r2SCAN+rVV10 run on Mo3TiTe8 (P-6m2), neutral Te monovacancy (site 1 of 4), 36-atom cell, from the pure elements finished: E_form = 2.47 eV